GeMoAs$_{23}$Te$_{24}$Se$_{23}$ [P1, #1]
functional: r2SCAN+rVV10
volume: 29 Å³/atom